First-principles data

## α-cristobalite SiO2(101) with 4.9 single silanols per nm², C atom (in C4H12N2Si; bonded to 3 H and N; one of 3 alike) of the adsorbed product of the step O-SiH(NMe2)2* + H → O-SiH(NMe2)(NMeCH2)* + H2 (earlier: SiH(NMe2)3 binds at O-H and loses NMe2 as HNMe2), coverage 0.61 per nm²
r2SCAN+rVV10 results
remark: the product may have lower forms
shortest C-H bond distance: 1.09 Å
longest C–H bond: 1.10 Å
bonded C–N distance: 1.45 Å
height above the topmost non-hydrogen atom of the adsorbate-free surface: 2.0 Å